First-principles data

In₄Al₃P₆As (space group No. 160), Sn_In defect (site 1 of 4), 1 out of 12
functional: r²SCAN
unit-cell parameter a: 4.063 Å
cell length c: 70.25 Å
average nearest-neighbor distance at the 4-coordinate dopant site: 2.608 Å
ΔV_atom/V_atom: 0.549 %

MgSb₂F₈, neutral v_F defect (site 1 of 3) in a sheet, 33-atom supercell, referenced to the pure elements
functional: SevenNet-0 (machine-learned potential)
E_form: 3.62 eV

Au₄Ag₄Sn(110) surface (space group No. 139), 18.9 Å slab
functional: HSE
calculated electronic band gap: 0.00 eV

Ti₂NbCo(110) surface (space group No. 123), 8.5 Å slab
functional: r²SCAN
average distance from each atom to its closest neighbor: 2.527 Å
slab thickness between the outermost nuclei: 6.401 Å
minimum nearest-neighbour distance: 2.379 Å

Mn3In2Al (space group P2/m)
functional: GGA-PBEsol
average volume per atom: 15.1 Å3/atom

Ge₄SSe₃ (space group No. 11), sheet, 3 layers thick
functional: DFT-LDA
ionisation energy: 5.00 eV

Hf₂TaNbGe₂ (space group No. 71)
functional: N12
remark: doubtful: it includes the strain energy of another functional's geometry
formation enthalpy: -0.72 eV atom⁻¹

Cd₅Se₄Te(100) surface (space group No. 82), 14.6 Å slab
functional: HSE03
ionisation energy: 5.92 eV